Computed values

compound	space group	case	method	remark	density of states within about 0.2 eV of the Fermi level [states/eV per atom]	mean Fermi velocity [10⁵ m/s]	spin polarisation near the Fermi level [%]	largest spin moment on one atom [μB]	energy relative to the unstrained cell [meV/atom]	mean in-plane stress, positive in tension [GPa]
MnNbAs2	P-3m1	+2% biaxial strain in the (0001) plane	PBE	doubtful: it relaxed to a cell whose proportions differ from the given one's by over 8%	0.505	3.494	-32.06	3.672	5.184	2.557